Compound  Symmetry  Case  Functional  Root mean square deviation (RMSD) of atomic positions from the lattice sites [Å]  Peak principal strain w.r.t. the perfect crystal of equal volume, any cell, error up to 2 percentage points [%]
W  Im-3m  randomly placed Sb atoms on W sites, 12.0 per 100 lattice sites  PBEsol  0.08  0.2
RhAl  Pm-3m  randomly placed Ti atoms on Al sites, 2.8 per 100 lattice sites, or 6% of the Al sites  PBEsol  0.01  0.1
cubic Mo  #229  random substitution of molybdenum by chlorine, c = 6.0/100 per lattice site  PBEsol  0.14  0.2